Calculated properties

Compound & Case & Method & Remark & Result \\
\hline
Ta at the Σ9 (221)[1-10] symmetric tilt grain boundary in fcc Rh & one solute atom per 0.87 nm² & DFT (r2SCAN) & not checked against measurements; the host has moments that may be an artifact & free-surface segregation energy, ΔE$_{seg}$^FS, relative to substitutional solute in bulk Rh, for the lowest-energy site on either fracture surface (negative = segregation favored) -0.43 eV \\
interfacial Co in the Rh(111)/two-layer graphene coincidence supercell & a single solute atom per 0.81 nm², 13:16 in-plane cell ratio, misoriented by 13.9°, graphene strained -1.6%/-1.6% & r2SCAN+rVV10 & not checked against measurements; an idealized interface, with no sites tried inside the graphene; the host has moments that may be an artifact & free-surface segregation energy from a substitutional site in bulk Rh (negative if bound) (solute on the graphene fracture surface) 3.88 eV \\